DFT-PBEsol predicts that Cs2TaVCl12 (space group No. 10) has an energy of mixing from CsVCl6 and CsTaCl6 in the C2/m structure of 1.525 meV/atom.